Computed values

- W(CO)6 adsorbed on bare Ru(0001), coverage 0.99 per nm², reacted: split into WC5O5 (on Ru) and CO (on Ru), 1 W-C bond opened: vdW-DF2 (remark: the same calculation in r2SCAN+rVV10 missed its lab check; other products may be lower) reactive adsorption energy from the gas (negative if exothermic) -1.61 eV
- amorphous SiO2 with 4.1 OH per nm², reaction O-H* + RuCpEt(CO)2 → O-Ru(C5H5)(CO)2* + C2H6 (RuCpEt(CO)2 = dicarbonyl(cyclopentadienyl)(ethyl)ruthenium), 1.45 nm² cell: r2SCAN+rVV10 (remark: not checked against measurements; one patch of a glass that a learned potential made; the slab has a lower form) reaction energy (from the separated reactants to the adsorbed products) -1.36 eV, reaction energy (from the separated reactants to the separated products) -1.17 eV, desorption energy of the gaseous product 0.19 eV
- PdCl⁻ + O dissociation channel of electron attachment to an isolated PdOCl molecule: r2SCAN-D4//ωB97X-D3(BJ) (remark: not checked against measurements) thermochemical threshold energy at 0 K 1.25 eV
- Mo (space group Im-3m), (411) surface, unreconstructed, vicinal to (211): r2SCAN+rVV10 on rescaled PBEsol geometries (remark: not checked against measurements) surface energy 3.69 J/m² [measured: Mo (bcc, Im-3m): mean surface energy 2.2 J/m²]
- wurtzite AlN (space group P63mc), Be on Al's site next to a vacancy of Al, net spin 0 μB at charge 0 and 1 μB at charge -1: HSE (remark: the spin is unsure; may be a broken-symmetry spin state; such barriers missed their lab check, and real ones can be far lower) classical capture barrier from the configuration-coordinate curves (hole capture at charge -1) 0.25 eV, Marcus capture barrier (hole capture at charge -1) 0.34 eV
- N_O+F near the a-SiO2/a-InGaZnO4 interface (model 2), z = 6.4 Å into amorphous InGaZnO4, with z = 0 at interface 1: r²SCAN (remark: one site in one model; shallow levels aren't counted; a nearby site is lower; a lower state of another sort isn't counted; includes a wider rearrangement of the stack; its depth differs with its charge) stable charge with the Fermi level at the VBM of amorphous InGaZnO4 4 e, stable charge with the Fermi level at the CBM of amorphous InGaZnO4 -2 e
- amorphous TiO2 film surface with an areal OH density of 4.1/nm², H2O adsorbed on a full inhibitor layer of butanethiol (bound by BuSH + OH* → C4H9S* + H2O; 2.7 per nm²), 1.46 nm² supercell: transition-state theory on r2SCAN+rVV10 (remark: this method missed its lab check on layers' densities and losses; one patch of a glass that a learned potential made) Arrhenius activation energy of molecular desorption (250 °C) 0.76 eV, log10 of the prefactor of molecular desorption in s⁻¹ (250 °C) 15.9, log10 of the rate constant of molecular desorption in s⁻¹ (150 °C) 6.8, log10 of the rate constant of molecular desorption in s⁻¹ (250 °C) 8.6, log10 of the rate constant of molecular desorption in s⁻¹ (350 °C) 9.7, log10 of the rate constant of molecular desorption in s⁻¹ (450 °C) 10.5
- gas-phase reaction TeH(NEtMe) → TeH(NHMe) + C2H4: ωB97M(2)//PBE0-D3(BJ) (remark: not checked against measurements) activation enthalpy at 298 K (one step) 271.3 kJ/mol
- C2H4* dissociation to CH2CH* + H* on C/Ir(111) with 3.9 C atoms/nm², surface cell area 1.03 nm²: optB88-vdW//rev-vdW-DF2 (remark: the same calculation in rev-vdW-DF2 missed its lab check on clean surfaces' barriers; the search may have missed a lower arrangement of the layer; any barrier to entering the layer is left out) energy of the transition state relative to the gas-phase reactant -0.53 eV
- amorphous indium gallium zinc oxide with an atomic ratio of In:Ga:Zn = 2:1:3, Zn atom (neighbours O at 1.92, 1.95, 2.01 and 2.10 Å; H at 1.74 Å; nearest metal Zn at 2.64 Å; 1.74 Å from the defect) at interstitial H (charge 0; as H on metal; nearest metals Zn at 1.6 Å, Zn at 1.7 Å, Zn at 1.9 Å, Zn at 3.2 Å and Zn at 3.2 Å): LAK on r2SCAN geometries (remark: a learned potential made the glass; the structure isn't a minimum in HSE06; this form is never the stable one in HSE06) net s spin on the atom (in its PAW sphere) -0.010 electrons, net p spin on the atom (in its PAW sphere) -0.010 electrons, net d spin on the atom (in its PAW sphere) 0.077 electrons
- fragmentation of gaseous AsBr⁺ to As⁺ and neutral Br: ωB97M-V//ωB97X-D3(BJ) (remark: not checked against measurements; an atom's spin-orbit lowering may be too small) dissociation energy at 0 K 3.49 eV
- Al3 Ti1 (space group I4/mmm, no. 139), H(i) center, a further low-energy site, H surrounded by 3 Al and 2 Ti, offset 1.72 Å from the closest undisplaced Al position: r²SCAN Bader charge of H -1.10 e, Bader volume of H 7.0 Å³
- Si-I, W(Si) center, overall spin moment 2 μB when the defect charge is 0, 1 μB when it is -1: DD-r2SCAN (remark: such barriers missed their lab check, and real ones can be far lower) classical capture barrier from the configuration-coordinate curves (electron capture at charge 0) 0.00 eV, Marcus capture barrier (electron capture at charge 0) 0.00 eV
- Nb (space group Im-3m, no. 229), vacancy-assisted copper migration, substitutional on the Nb site, paired with V_Nb: optB86b-vdW on r2SCAN geometries (remark: the same calculation in r2SCAN missed its lab check on differences between solutes) activation energy of diffusion with equilibrium vacancies 3.51 eV, activation energy of diffusion at a fixed vacancy concentration 0.71 eV
- amorphous HfO2 with 6.7 OH per nm², reaction Hf(NMe2)4 → HfC8H24N4(H)* (in which the surface's O-H bond parts, with what it took from the surface in brackets; Hf(NMe2)4 = tetrakis(dimethylamido)hafnium) at a full inhibitor layer of trichloro(propyl)silane (bound by Si(nPr)Cl3 + H* → SiC3H7Cl2* + HCl; 2.5 per nm²), less one molecule per cell,, 1.19 nm² cell, gas at 10 Pa: transition-state theory on optB88-vdW//r2SCAN+rVV10 (remark: not checked against measurements; one patch of a glass that a learned potential made; with estimated vibrations) log10 of the rate constant of the reaction from the adsorbed state in s⁻¹ (250 °C) 10.9
- ML PtSe2/ML Ga2Se3 vdW heterostructure (Ga2Se3 in the polar α-In2Se3 phase), (1×1) on (1×1), polar sheet strained to be commensurate, its out-of-plane polarisation away from the PtSe2 stacked on its six-fold coordinated side: r2SCAN+rVV10 (remark: not checked against measurements) valence band maximum relative to the vacuum above (at 0.31 of the way from Γ to K) -5.916 eV, share of the valence band maximum on layer 1 from the bottom 18 %, share of the valence band maximum on layer 2 from the bottom 82 %, conduction band minimum relative to the vacuum above (at M) -4.931 eV, share of the conduction band minimum on layer 1 from the bottom 95 %, share of the conduction band minimum on layer 2 from the bottom 5 %